First-principles data

- wurtzite GaN with Mg on 8.33% of the cation sites and Hf on 8.33% of the cation sites, (0001) film at 0% biaxial strain, one quasi-random Ga40Mg4Hf4N48 cell: r2SCAN+rVV10 (remark: not checked against measurements) electromechanical coupling kt² 4.4 %
- wz-GaN with a cation-site Sc concentration of 66.7%, 0 GPa, Sc32Ga16N48 quasirandom supercell, single configuration: r2SCAN+rVV10 (remark: not checked against measurements) electromechanical coupling kt² 34.1 %